NaKSe in R-3m was studied in mTASK, where its mean electron effective mass equals 0.41 m_e.
In2NaSbTe2 in I-4m2 was studied in HSE, where its mean electron effective mass equals 0.11 m_e.
MgAu2SiS4 in Pmn2_1 was studied in GGA-PBEsol, where its mean electron effective mass equals 0.53 m_e.
SnAl2ZnN4 in Pm was studied in r²SCAN, where its mean electron effective mass equals 0.20 m_e.